{"compound": "RhPdSi", "space_group": "P-62m", "system": "wavelength: 633, thickness: 10", "method": "PBEsol", "mean absorption of a small sphere in water from 700 to 1350 nm [μm² per μm³]": 5.9, "mean ε2 of the transitions between bands from 800 to 2500 nm": 36.9}
{"compound": "RbSbB₂O₆", "space_group": "Cc", "method": "r2SCAN", "magnetic moment [μB/atom]": 0.00}
{"compound": "SnCdPt", "space_group": "R-3m", "method": "r2SCAN", "share of sunlight that a flat surface absorbs [%]": 26, "plasmonic quality −ε1/ε2 at 633 nm": 1.66, "reflectance at 633 nm [%]": 76, "transmittance of daylight through a film 10 nm thick [%]": 47, "contrast of the reflectance between polarisations at 633 nm [points]": 2, "ratio of the second-greatest to the greatest of the three principal plasma energies": 1}
{"compound": "Tl₂HgPd₅Mg₂", "space_group": "R-3m", "method": "r2SCAN", "formation energy [eV/atom]": -0.40}
{"compound": "Pd₃K₂O₄", "space_group": "R-3m", "method": "HSE06", "calculated band gap [eV]": 2.80}
{"compound": "ScI₃O₉", "space_group": "P6₃", "method": "G0W0 from r²SCAN (with r²SCAN's spin-orbit coupling added)", "calculated least direct gap by G0W0 with spin-orbit coupling [eV]": 6.18, "calculated excess of the least direct gap over the band gap by G0W0 with spin-orbit coupling [eV]": 0.06}
{"compound": "Cu₄NaS₄", "space_group": "P-3m1", "method": "r²SCAN+rVV10", "magnetic moment [μB/atom]": 0.00}
{"compound": "TaSbO₄", "space_group": "C2/c", "method": "HSE06", "calculated band gap [eV]": 3.44, "experimental value": "TaSbO4 (phase not stated): band gap = 3.7 eV (powder)"}